Calculated properties

Q: What does rev-vdW-DF2 give for an ordered monolayer of the carboxylic acid C11H5F17O2 (R-COOH → RCOO* + ½ H2, R = 1H,1H,2H,2H-perfluorodecyl) on clean Cu(100) (coverage 3.16 molecules nm⁻², 1 per surface cell) (remark: this kind of calculation missed its lab check; such changes were mostly too negative)?
A: The change in work function on coating is 0.60 eV.

Task: estimate the BEEF-vdW on rev-vdW-DF2 geometries result for an ordered monolayer of the sulfonic acid C6H6O3S (R-SO3H → RSO3* + H*, R = phenyl, H* on a surface anion) on bare monoclinic WO3(001) (3.69 molecules per nm², 2 per cell) (remark: this kind of calculation missed its lab check; such changes were mostly too negative; protons moved, so the layer isn't quite the equation's product).
Answer: change in work function on coating (the step in the vacuum level, with no band bending) -2.56 eV

Task: estimate the r2SCAN+rVV10 on rev-vdW-DF2 geometries result for an ordered monolayer of the carboxylic acid C12H24O3 (R-COOH → RCOO* + ½ H2, R = 11-hydroxyundecyl) on clean Ru(0001) (coverage 3.97 molecules nm⁻², 1 per surface cell) (remark: this kind of calculation missed its lab check; such changes were mostly too negative).
Answer: change in work function on coating -2.70 eV

Task: estimate the rev-vdW-DF2 result for an ordered monolayer of the phosphonic acid C11H25O4P (R-PO(OH)2 → RPO3H* + H*, R = 11-hydroxyundecyl, H* on a surface anion) on clean alpha-Al2O3 (0001) (coverage 2.56 molecules nm⁻², 1 per surface cell) (remark: this kind of calculation missed its lab check; such changes were mostly too negative; protons moved, so the layer isn't quite the equation's product; includes a rearrangement of the surface).
Answer: change in work function on coating (the step in the vacuum level, with no band bending) -0.78 eV

Q: What does optB88-vdW on rev-vdW-DF2 geometries give for an ordered monolayer of the sulfonic acid C18H38O3S (R-SO3H → RSO3* + H*, R = octadecyl, H* on a surface anion) on pristine (111) face of Cu2O (coverage 4.84 molecules nm⁻², 3 per surface cell) (remark: this kind of calculation missed its lab check; such changes were mostly too negative; a non-stoichiometric surface may be more stable; not every molecule is bonded to the surface; protons moved, so the layer isn't quite the equation's product; includes a rearrangement of the surface)?
A: The change in work function on coating (the step in the vacuum level, with no band bending) is -1.44 eV.

Task: estimate the rev-vdW-DF2 result for an ordered monolayer of the thiol C2H6S (R-SH → RS* + ½ H2, R = ethyl) on clean W(110) (coverage 4.72 molecules nm⁻², 1 per surface cell) (remark: this kind of calculation missed its lab check; such changes were mostly too negative).
Answer: change in work function on coating -2.11 eV

Q: What does optB88-vdW on rev-vdW-DF2 geometries give for an ordered monolayer of the sulfonic acid C4H10O3S (R-SO3H → RSO3* + H*, R = butyl, H* on a surface anion) on bare m-HfO2(001) surface (coverage 2.53 molecules nm⁻², 2 per surface cell) (remark: this kind of calculation missed its lab check; such changes were mostly too negative; includes a rearrangement of the surface)?
A: The change in work function on coating (the step in the vacuum level, with no band bending) is -1.44 eV.

Task: estimate the BEEF-vdW on rev-vdW-DF2 geometries result for an ordered monolayer of the alkene C13H26 (Si-H* + R-CH=CH2 → Si-CH2CH2R*, R = undecyl) on Si(100)-(2×1), with one H on each dimer atom (3.38 molecules per nm², 2 per cell) (remark: this kind of calculation missed its lab check; such changes were mostly too negative).
Answer: change in work function on coating (the step in the vacuum level, with no band bending) -0.63 eV

Task: estimate the rev-vdW-DF2 result for an ordered monolayer of the thiol C12H10S (R-SH → RS* + ½ H2, R = biphenyl-4-yl) on clean Mo(110) (coverage 4.09 molecules nm⁻², 2 per surface cell) (remark: this kind of calculation missed its lab check; such changes were mostly too negative).
Answer: change in work function on coating -1.56 eV

Task: estimate the optB88-vdW on rev-vdW-DF2 geometries result for an ordered monolayer of the phosphonic acid C2H7O3P (R-PO(OH)2 → RPO3H* + ½ H2, R = ethyl) on pristine (100) face of TiN (coverage 3.2 molecules nm⁻², 2 per surface cell) (remark: this kind of calculation missed its lab check; such changes were mostly too negative; noisy by about 0.05 eV).
Answer: change in work function on coating 0.38 eV

Task: estimate the r2SCAN+rVV10 on rev-vdW-DF2 geometries result for an ordered monolayer of the carboxylic acid C5H10O2 (R-COOH → RCOO* + ½ H2, R = butyl) on bare Co(0001) (3.81 molecules per nm², 1 per cell) (remark: this kind of calculation missed its lab check; such changes were mostly too negative).
Answer: change in work function on coating -1.48 eV

Task: estimate the BEEF-vdW on rev-vdW-DF2 geometries result for an ordered monolayer of the amine C10H6F17N (R-NH2 → RNH2*, R = 1H,1H,2H,2H-perfluorodecyl) on clean anatase TiO2(101) surface (coverage 2.58 molecules nm⁻², 1 per surface cell) (remark: this kind of calculation missed its lab check; such changes were mostly too negative).
Answer: change in work function on coating (the step in the vacuum level, with no band bending) -1.23 eV

Q: What does rev-vdW-DF2 give for an ordered monolayer of the thiol C4H10S (R-SH → RS* + H*, R = butyl, H* on a surface anion) on bare wurtzite ZnO(10-10) (coverage 4.47 molecules nm⁻², 3 per surface cell) (remark: this kind of calculation missed its lab check; such changes were mostly too negative)?
A: The change in work function on coating (the step in the vacuum level, with no band bending) is -0.73 eV.

Task: estimate the r2SCAN+rVV10 on rev-vdW-DF2 geometries result for an ordered monolayer of the phosphonic acid C4H11O3P (R-PO(OH)2 → RPO3H* + H*, R = butyl, H* on a surface anion) on bare m-ZrO2(-111) surface (coverage 2.25 molecules nm⁻², 1 per surface cell) (remark: this kind of calculation missed its lab check; such changes were mostly too negative; protons moved, so the layer isn't quite the equation's product).
Answer: change in work function on coating (the step in the vacuum level, with no band bending) -0.98 eV